1. Sr2IrCuC (space group P4/mmm), 193Ir Mössbauer spectrum: r2SCAN meta-GGA iridium quadrupole splitting Δ -14.19 mm/s, iridium electric field gradient (V_zz) -92.0 ×10²¹ V/m², EFG asymmetry (Ir) 0.00